Simulation summary

PET-OMAD-S (machine-learned potential) run on Au5AgGa (P4/mmm) finished: bulk modulus = 133 GPa
DFT-r2SCAN run on ZnInGaTe2Se2 (C2) (remark: doubtful) finished: average electron effective mass = 0.15 m_0
DFT-r2SCAN run on Co2MnNiB2 (Fmm2) finished: mass density = 7.789 g/cc, mean NN distance = 2.134 Å, mean nearest-neighbour (NN) distance of nickel for a coordination number of 15 = 2.486 Å, mean nearest-neighbour (NN) distance of manganese for a coordination number of 15 = 2.493 Å
HSE06+D3(BJ) run on ScSbSe3 (P2_1/m) finished: V/N = 24.8 Å³ per atom
DFT (LDA) run on Hf5TiS6 (P-62m), biaxially strained by -1% in the (0001) plane finished: V/N = 15.8 Å³ per atom
DFT-PBEsol run on MgBe2Se2S (Cc) finished: polycrystalline longitudinal sound velocity = 5.824 km/s, S-wave velocity of the polycrystalline material = 3.169 km/s, θ_D from the mean sound velocity = 397.3 K
DFT-HSE06 run on CoAl5 (Pmmm) finished: mean density of states in a window of roughly ±0.2 eV centred on E_F = 0.344 states/eV per atom, Hill shear modulus = 56.17 GPa, modulus of elasticity (Hill average) = 144.6 GPa, polycrystalline Poisson's ratio ν (Hill average) = 0.287, polycrystalline longitudinal sound velocity = 7.100 km/s, S-wave velocity of the polycrystalline material = 3.881 km/s
evGW@r2SCAN run on InGa4N5 (I-4m2) finished: calculated lowest direct band-gap energy E_dir = 2.285 eV; vs lab value: In0.20Ga0.80N (alloy, P63mc): band gap = 2.4 eV (film, 298 K, n-type, corrected for Fermi energy using interpolated electron mass, resonant Raman scattering)
rVV10 run on Ru4S3OCl4 (P3m1) finished: total magnetic moment per atom = 0.08 Bohr magnetons per atom
DFT-PBEsol run on In3BP2Sb2 (Pmm2) (remark: without LO-TO splitting) finished: ω_max(Γ) = 466 cm-1
HSE12s run on Mg2HgSeTe2 (Cm) finished: calculated lowest direct band-gap energy E_dir = 1.943 eV
r2SCAN+rVV10 run on ZrSn2Te6 (P-31m) (remark: doubtful: it relaxed to a cell whose proportions differ from the given one's by over 8%) finished: V/N = 32.3 Å³ per atom